Ca2GaVO6 in P21/c
functional: CHGNet 0.3.0 (machine-learned potential)
shear modulus (VRH average): 64.71 GPa
Hill Young's modulus E_H: 169.6 GPa
ν_VRH: 0.310
polycrystalline P-wave velocity: 7.319 km/s
v_t (polycrystal): 3.839 km/s
elastic Debye temperature θ_D: 570.9 K